DFT results

Compound & Space group & Theory & Result \\
\hline
Co₂OS & #187 & BLYP & volume 11 Å3/atom \\
Ge₂O₇SnZn & #5 & DFT-LDA & harmonic mean of the directional hole effective masses 2.399 m0 \\